Simulation summary

## kesterite-type Cu₂ZnSiTe₄
hybrid DFT (HSE06) results
average volume per atom: 27 Å³ per atom